{"compound": "Lu6Al2O", "space_group": "Fm-3m", "method": "MACE-MPA-0 (machine-learned potential)", "heat of formation [eV atom⁻¹]": -0.88}
{"compound": "Al2PdIr2MnTi2", "space_group": "#115", "method": "MACE-MPA-0 (machine-learned potential)", "heat of formation [eV atom⁻¹]": -0.80}
{"compound": "AgRbC2", "space_group": "#123", "method": "RPA@r²SCAN", "heat of formation [eV atom⁻¹]": 0.30}
{"compound": "SrHOI", "space_group": "#186", "method": "mBEEF", "remark": "doubtful: it includes the strain energy of another functional's geometry", "heat of formation [eV atom⁻¹]": -2.06}
{"compound": "CsIBr6", "space_group": "P-1", "system": "started as P1", "method": "r2SCAN", "heat of formation [eV atom⁻¹]": -0.76}
{"compound": "Ag3Au8", "space_group": "#12", "method": "LDA", "remark": "doubtful: it includes the strain energy of another functional's geometry", "heat of formation [eV atom⁻¹]": -0.02}
{"compound": "ScHg2AgSe2S2", "space_group": "#1", "method": "TM", "remark": "doubtful: it includes the strain energy of another functional's geometry", "heat of formation [eV atom⁻¹]": -0.53}
{"compound": "BiPbPO6", "space_group": "#149", "method": "r2SCAN", "heat of formation [eV atom⁻¹]": -1.44}
{"compound": "NbZrSe2Te2", "space_group": "#156", "method": "r²SCAN+rVV10", "heat of formation [eV atom⁻¹]": -0.99}
{"compound": "HfTiVN4", "space_group": "Cmc21", "method": "r2SCAN", "heat of formation [eV atom⁻¹]": -1.53}
{"compound": "MoZrSi", "space_group": "#139", "method": "WC", "heat of formation [eV atom⁻¹]": -0.69}
{"compound": "AgAsF4", "space_group": "#123", "method": "LDA", "heat of formation [eV atom⁻¹]": -1.72}
{"compound": "SnFe2Zr", "space_group": "#225", "method": "r2SCAN", "heat of formation [eV atom⁻¹]": -0.04}
{"compound": "TaPd7", "space_group": "C2/m", "method": "r²SCAN-L", "remark": "doubtful: it includes the strain energy of another functional's geometry", "heat of formation [eV atom⁻¹]": -0.29}
{"compound": "NiCo2Zr2", "space_group": "#71", "method": "MACE-MPA-0 (machine-learned potential)", "heat of formation [eV atom⁻¹]": -0.31}
{"compound": "Pb3Sn3Se5Te", "space_group": "#156", "method": "LDA", "remark": "doubtful: it includes the strain energy of another functional's geometry", "heat of formation [eV atom⁻¹]": -0.47}